First-principles data

We ran ωB97X-D3(BJ) on gaseous Ga(SiH3)⁻ (doublet, anion of: (silyl)gallium) and found that its R_Ga–Si is 2.545 Å.
When gaseous Ga(SiMe3)Cl2⁺ (doublet, cation of: dichloro(trimethylsilyl)gallium) is calculated with ωB97X-D3(BJ), the R_Ga–Si is 2.656 Å, the Ga–Cl interatomic distance (central atom to ligand) is 2.084 Å, the θ(Cl–Ga–Cl) is 137 deg, the smallest Cl–Ga–Si bond angle is 111 deg and the largest Cl–Ga–Si bond angle is 112 deg.